Simulation summary

[r²SCAN] orthorhombic HfAu5(010) [#65], 12.0 Å film: surface energy = 1.01 J/m2
[EAM (force field)] orthorhombic Ta3Mo(100) [#51], 9.2 Å film: surface energy = 2.07 J/m2
[HSE] monoclinic Sc3MoN4(010) [#13], 12.4 Å film (remark: doubtful: it includes the strain energy of another functional's geometry): surface energy = 2.52 J/m2
[SevenNet-0 (machine-learned potential)] rhombohedral NaCrSe2(11-20) [#160], 9.3 Å film: surface energy = 0.54 J/m2
[HISS] trigonal BaInTeO6(11-20) [#149], 10.9 Å film (remark: doubtful: it includes the strain energy of another functional's geometry): surface energy = 0.92 J/m2
[GGA-PBEsol] tetragonal SmPtSi(110) [#109], 5.9 Å film: surface energy = 1.28 J/m2
[GGA-PBEsol] tetragonal FeNbGe2(100) [#129], 7.2 Å film: surface energy = 1.96 J/m2
[r²SCAN+rVV10] hexagonal YCuPb(10-10) [#186], 15.8 Å film (remark: doubtful: it includes the strain energy of another functional's geometry): surface energy = 1.61 J/m2
[PET-OMat-S (machine-learned potential)] hexagonal CrIr(11-20) [#187], 9.3 Å film: surface energy = 2.86 J/m2
[GGA-PBEsol] RhBi2 [P21/c], (010) surface, 6.8 Å film: surface energy = 0.85 J/m2
[HSE] monoclinic FrVTe2(001) [#15], 8.5 Å film (remark: doubtful: it includes the strain energy of another functional's geometry): surface energy = 0.31 J/m2
[HSE] monoclinic Ir2Al8Ge(010) [#12], 7.1 Å film (remark: doubtful: it includes the strain energy of another functional's geometry): surface energy = 1.39 J/m2
[rev-vdW-DF2] orthorhombic Ti5NbAl6(001) [#71], 17.8 Å film (remark: doubtful: it includes the strain energy of another functional's geometry): surface energy = 1.81 J/m2
[r²SCAN+SOC] tetragonal ZrTiSi(001) [#139], 7.3 Å film: surface energy = 1.81 J/m2
[SevenNet-l3i5 (machine-learned potential)] tetragonal ScZrTaO6(100) [#102], 4.8 Å film: surface energy = 1.00 J/m2
[r²SCAN] orthorhombic VPd(100) [#62], 9.2 Å film: surface energy = 1.60 J/m2
[r²SCAN] VMnRuCo [F-43m], (110) surface, 4.1 Å film (remark: doubtful): surface energy = 2.39 J/m2
[mBEEF] tetragonal Ag8In(100) [#139], 17.3 Å film (remark: doubtful: it includes the strain energy of another functional's geometry): surface energy = 0.76 J/m2
[GGA-PBEsol] tetragonal WPt3Cu2(110) [#123], 7.8 Å film: surface energy = 2.49 J/m2
[HSE] orthorhombic Mg5In(100) [#38], 6.5 Å film (remark: doubtful: it includes the strain energy of another functional's geometry): surface energy = 0.72 J/m2
[HSE] Pd3AuBi6Sb2 [R-3], (0001) surface, 11.9 Å film (remark: doubtful: it includes the strain energy of another functional's geometry): surface energy = 0.73 J/m2
[BEEF-vdW] monoclinic Ir2NiGe4(110) [#12], 10.1 Å film (remark: doubtful: it includes the strain energy of another functional's geometry): surface energy = 1.32 J/m2
[HSE] VPt2Pd6 [Fmmm], (100) surface, 3.8 Å film (remark: doubtful: it includes the strain energy of another functional's geometry): surface energy = 1.60 J/m2
[optPBE-vdW] TiIr2Ga [I4/mmm], (100) surface, 8.1 Å film (remark: doubtful: it includes the strain energy of another functional's geometry): surface energy = 2.37 J/m2